DFT results

## Zr at the Σ9 (221)[1-10] symmetric tilt grain boundary in fcc Cu, one solute atom per 0.77 nm²
DFT-r2SCAN results
remark: not checked against measurements
E(solute at its as-cleaved free-surface site) − E(solute on a substitutional site in bulk Cu): -0.26 eV